We ran DFT (r2SCAN) on substitutional Y on the Ru site in amorphous Ru$_{37}$Ta$_{37}$N$_{26}$ (mean over sites) (remark: not checked against measurements; a learned potential made the glass; only 2 sites gave a value) and found that its substitution energy (against bulk Y and bulk Ru) is 0.62 eV. We ran r2SCAN+rVV10 on the band of the N-C stretch of CH3 bonded to N (mixed with the C-C stretch of CH3 bonded to C; the lower in wavenumber of 2 such; 3 modes per cell) at the reacting site after the step Hf(NEtMe)4 → Hf(NEtMe)3* + NEtMe* on bare Si(100), with buckled dimers (p(2×2)) (1.2 nm² cell) (remark: the product may have lower forms) and found that its harmonic wavenumber (intensity-weighted mean) is 996 cm-1. When an In atom (bonded to 5 O; 2.58 Å from the defect) at two interstitial H from a split H2 (charge 0; as one H on metal and a hydroxyl; the metals nearest to either H are Zn at 1.6 Å, Zn at 1.7 Å, In at 2.6 Å, Zn at 2.6 Å and In at 2.6 Å) in amorphous indium-zinc oxide (2:1 In:Zn) is calculated with LAK on r2SCAN geometries (remark: such values missed their lab check, which had only other elements; a learned potential made the glass), the quadrupole coupling C_Q of ¹¹⁵In is -366 MHz. When H2O adsorbed on Mo(321) precovered with 1.2 PhEt per nm² (1.67 nm² cell, PhEt: ethylbenzene) is calculated with rev-vdW-DF2 (remark: this method missed its lab check on clean surfaces), the adsorption energy (negative if bound) is -0.83 eV.